Simulation summary

amorphous SiBCN with 8 at.% H (Si28B24N54C8H10 model), reaction Si-N + H2O → Si-OH + H-N of one molecule with one Si-N bond, at one 1.71 Å bond picked as typical, with the attacked Si bonded to 3 N and 1 C, and the leaving N to 1 H and 2 Si at angles of 114° and 128° to the bond, in the product; r²SCAN+rVV10 (remark: the glass is a bond-switching model; the attacked bond doesn't fully break); Si···N separation of the attacked centre and the leaving atom: 1.87 Å; separation between the Si under attack and the incoming molecule's O: 1.77 Å; interatomic distance between the reacting molecule's O and the migrating H: 2.28 Å; N(leaving)–H(transferred) distance: 1.03 Å
hydrogenated amorphous silicon carbonitride (a-SiCN:H, 39 at.% H, Si36N22C28H54 cell), reaction Si-N + HBr → Si-Br + H-N of one molecule with one Si-N bond, at one 1.77 Å bond picked as typical, with the attacked Si bonded to 1 N and 3 C, and the leaving N to 3 Si at angles of 113° and 119° to the bond, in the product; r²SCAN+rVV10 (remark: the glass is a bond-switching model); Si···N separation of the attacked centre and the leaving atom: 3.28 Å; separation between the Si under attack and the incoming molecule's Br: 2.35 Å; interatomic distance between the reacting molecule's Br and the migrating H: 2.24 Å; N(leaving)–H(transferred) distance: 1.02 Å
SiN:H (Si-rich, amorphous, H content 13 at.%, model Si52N56H16), reaction Si-N + H2 → Si-H + H-N of one molecule with one Si-N bond, single representative site, initially r(Si–N) = 1.71 Å, 4 N on the attacked Si, 3 Si on the leaving N, angles to the bond 105°/117°, final state (FS); r²SCAN+rVV10 (remark: the glass is a bond-switching model; the attacked bond doesn't fully break); Si···N separation of the attacked centre and the leaving atom: 1.86 Å; r(Si_attacked–H_mol) for the molecule's attacking atom: 1.53 Å; H(attacking)–H(transferred) distance: 2.29 Å; N(leaving)–H(transferred) distance: 1.03 Å
amorphous SiOCN with 11 at.% H (Si40O40N18C10H14 model), reaction Si-N + HCl → Si-Cl + H-N of one molecule with one Si-N bond, at one 1.74 Å bond picked as typical, with the attacked Si bonded to 3 O and 1 N, and the leaving N to 1 H and 2 Si at angles of 107° and 139° to the bond, with the molecule beside it, before it reacts; r²SCAN+rVV10 (remark: the glass is a bond-switching model); Si···N separation of the attacked centre and the leaving atom: 1.74 Å; separation between the Si under attack and the incoming molecule's Cl: 3.95 Å; interatomic distance between the reacting molecule's Cl and the migrating H: 1.30 Å; N(leaving)–H(transferred) distance: 4.20 Å